DFT results

* the reaction Al(CH3CH(CH2)CH3)(iPr-amd)* → Al(CH3CH(CH2)CH3)* + iPr-amd* on Al/Ni-terminated NiAl(110), iPr-amd: N,N'-diisopropylacetamidinate: rev-vdW-DF2 (remark: this method puts whole depositions too far uphill) reaction energy relative to isolated adsorbed species, without coadsorbate interactions 0.46 eV